Computed values

At the HSE06 hybrid DFT level, neutral Au on the Ag site (Au_Ag) (next to 3 Ag, 6 Au and 3 In) in Au5Ag4In3 (space group Cm) (36 atoms per supercell) (remark: doubtful) shows a density of states within about 0.4 eV of the Fermi level of 0.218 states/eV per atom. At the r2SCAN-L level, Mg3ZnGa4 (space group P-1) shows a density of states within about 0.4 eV of the Fermi level of 0.348 states/eV per atom. According to MS0, substitutional Pb (Pb_W) in W (site fraction 1/54) (remark: doubtful) has a density of states within about 0.4 eV of the Fermi level of 0.516 states/eV per atom. According to WC, SrZn3Ga (space group I4mm) has a density of states within about 0.4 eV of the Fermi level of 0.427 states/eV per atom. According to PBEsol+SOC, Fe10CoPd (space group C2/m) has a density of states within about 0.4 eV of the Fermi level of 0.808 states/eV per atom, a largest spin moment on one atom of 2.725 μB and a largest orbital moment on one atom, in size of 0.082 μB. At the v2-sregTM level, Sn incorporated on the In sublattice (Sn_In) in Mg2Rh3In (space group P4/mmm) (site fraction 1/4) shows a density of states within about 0.4 eV of the Fermi level of 0.414 states/eV per atom. According to DFT-LDA, Mg2Zr4CN (space group P-3m1) has a density of states within about 0.4 eV of the Fermi level of 0.680 states/eV per atom. According to DFT (PBEsol), a neutral missing Ta atom (v_Ta) (next to 2 As and 4 P) in Ta3MoAsP3 (space group Amm2) (24 atoms per supercell) has a density of states within about 0.4 eV of the Fermi level of 0.427 states/eV per atom. According to HSE06 hybrid DFT, Al incorporated on the In sublattice (Al_In) in Cu3In (space group C2/m) (site fraction 1/8) has a density of states within about 0.4 eV of the Fermi level of 0.230 states/eV per atom. According to r2SCAN meta-GGA, Cu incorporated on the Fe sublattice (Cu_Fe) in LaCrFeP2 (space group I-4m2) (site fraction 1/5) has a density of states within about 0.4 eV of the Fermi level of 0.538 states/eV per atom, a spin polarisation near the Fermi level of 5.42 %, a net spin moment of the cell of 17.94 μB and a largest spin moment on one atom of 2.250 μB. According to DFT (PBEsol), AgCu6In (space group P-6m2) has a density of states within about 0.4 eV of the Fermi level of 0.266 states/eV per atom. According to DFT-LDA, Sn8Ge3Si5 (space group Pm) has a density of states within about 0.4 eV of the Fermi level of 0.098 states/eV per atom.